With linear response in r²SCAN, we obtain for copper monosulfide (R3̄m) (spin-orbit: if heavy) a λe-ph of 0.58.

Calculations on La₆YCd (R32) with linear response in PBEsol (remark: relaxed again into space group Fm-3m) yield a λe-ph of 1.07.

With linear response in r²SCAN, we obtain for Y₃CO (C2/m) (spin-orbit: if heavy) a λe-ph of 0.28.

Calculations on Pd₃S (Cmcm) with linear response in r²SCAN yield a λe-ph of 0.20.

Calculations on LiBe6 (R-3) (spin-orbit: if heavy) with linear response in r²SCAN yield a λe-ph of 0.38.

Calculations on Cu₇Be₆ (R3̄m) (spin-orbit: if heavy) with linear response in r²SCAN yield a λe-ph of 0.40.

Calculations on Li₆RhH₈ (Fm3̄m) with linear response in r²SCAN yield a λe-ph of 0.30.

Calculations on TaMo2S6 (P63/mcm) with linear response in r²SCAN yield a λe-ph of 0.45.

Calculations on Li₅RhN₄ (P4/m) (spin-orbit: if heavy) with linear response in r²SCAN yield a λe-ph of 0.56.

With linear response in r²SCAN, we obtain for TmTa3B8 (P6/mmm) a λe-ph of 0.43.

With linear response in r²SCAN, we obtain for Li₂Ta₃S₆ (P6₃/mcm) a λe-ph of 0.43.

Calculations on Zr₅Ti₃Tc (R3) (spin-orbit: if heavy) with linear response in r²SCAN yield a λe-ph of 1.06.

With linear response in r²SCAN, we obtain for La₃YSi₈ (P4̄m2) (spin-orbit: if heavy) a λe-ph of 0.57.

Calculations on Sn₃As₂Te (P3̄m1) with linear response in PBEsol yield a λe-ph of 0.74.

Calculations on VMo2C2 (R-3m) with linear response in r²SCAN yield a λe-ph of 0.68.

Calculations on PmPt2B2C (I4/mmm) with linear response in r²SCAN yield a λe-ph of 0.46.

With linear response in PBEsol, we obtain for Pd₁₂P₂H₅ (P4mm) a λe-ph of 0.47.

With linear response in r²SCAN, we obtain for YRuSi₃ (I4mm) (spin-orbit: if heavy) a λe-ph of 0.60.

Calculations on PdBe2 (P63/mmc) (spin-orbit: if heavy) with linear response in r²SCAN yield a λe-ph of 0.37.

Calculations on Nb₆GaGe (Pm3̄) with linear response in r²SCAN yield a λe-ph of 2.57.

With linear response in r²SCAN, we obtain for ErPd₅As (P4/mmm) a λe-ph of 0.19.

Calculations on Zr₃BN (Cmcm) with linear response in r²SCAN yield a λe-ph of 0.50.

With linear response in r²SCAN, we obtain for Ti₄Nb₂GaAlH₂ (C2) (spin-orbit: if heavy) a λe-ph of 0.53.

With linear response in r²SCAN, we obtain for ZrTi2O (Cmmm) (spin-orbit: if heavy) a λe-ph of 0.33.

With linear response in r²SCAN, we obtain for LiCu₅AgBe₃ (P4mm) (spin-orbit: if heavy) a λe-ph of 0.31.

Calculations on scandium monocarbide (Pnma) with linear response in r²SCAN yield a λe-ph of 0.43.

Calculations on Zr₂GaN (P6₃/mmc) with linear response in r²SCAN yield a λe-ph of 0.47.

Calculations on HfNb₅ (P3̄m1) with linear response in r²SCAN yield a λe-ph of 1.84.

Calculations on lithium aluminide (Pmma) (spin-orbit: if heavy) with linear response in r²SCAN yield a λe-ph of 0.26.

Calculations on TaNb4Cd5 (Amm2) with linear response in r²SCAN yield a λe-ph of 0.82.

With linear response in PBEsol, we obtain for B1 niobium monocarbide a λe-ph of 0.79. Experiment gives it an electron–phonon coupling constant of 0.61.

Calculations on Zr₂Nb₂Zn (P4/mmm) with linear response in r²SCAN yield a λe-ph of 0.80.